Computed values

Calculations on La₃NOS₂ (C2/m, No. 12) (under +0.75% shear between [100] and [010]) with PBEsol (remark: without LO-TO splitting) yield a maximum zone-center phonon frequency (no LO-TO splitting) of 530 cm⁻¹.
With PBEsol, we obtain for Ba₂SiGeO₆ (Fm3̄m, No. 225) (remark: without LO-TO splitting) a maximum zone-center phonon frequency (no LO-TO splitting) of 678 cm⁻¹.
With LDA, we obtain for InSb₂O₄Br (P4/mmm, No. 123) (remark: without LO-TO splitting) a maximum zone-center phonon frequency (no LO-TO splitting) of 561 cm⁻¹.
With r2SCAN, we obtain for D022 VAl₃ (remark: without LO-TO splitting) a maximum zone-center phonon frequency (no LO-TO splitting) of 401 cm⁻¹.
Calculations on W₂MoRu (Fm3̄m, No. 225) with vdW-DF-C09 (remark: without LO-TO splitting) yield a maximum zone-center phonon frequency (no LO-TO splitting) of 223 cm⁻¹.
Calculations on CsInW2O8 (P-3m1) (-2% biaxial strain in the (10-10) plane) with r2SCAN (remark: without LO-TO splitting) yield a maximum zone-center phonon frequency (no LO-TO splitting) of 1024 cm⁻¹.
With PET-MAD-S 1.6 (machine-learned potential), we obtain for In₆N₃PAs₂ (P31m, No. 157) (at a pressure of 8 GPa) (remark: without LO-TO splitting) a maximum zone-center phonon frequency (no LO-TO splitting) of 551 cm⁻¹.
Calculations on MgPbZnSe3 (P3m1) (on the lattice of MgHgZnSe3) with r2SCAN (remark: without LO-TO splitting) yield a maximum zone-center phonon frequency (no LO-TO splitting) of 324 cm⁻¹.
With r2SCAN, we obtain for Ti₄WCo₃ (P4/mmm, No. 123) (remark: without LO-TO splitting) a maximum zone-center phonon frequency (no LO-TO splitting) of 331 cm⁻¹.
With PBEsol, we obtain for In2N (I41/amd) (on the lattice of Sc2N) (remark: without LO-TO splitting) a maximum zone-center phonon frequency (no LO-TO splitting) of 462 cm⁻¹.
With r2SCAN, we obtain for Zr₂TaNbO₈F₂ (P2, No. 3) (under biaxial strain of +0.75% in the (001) plane) (remark: without LO-TO splitting) a maximum zone-center phonon frequency (no LO-TO splitting) of 907 cm⁻¹.
With PET-OMat-S (machine-learned potential), we obtain for RhPt5 (C2/m) (remark: without LO-TO splitting) a maximum zone-center phonon frequency (no LO-TO splitting) of 195 cm⁻¹.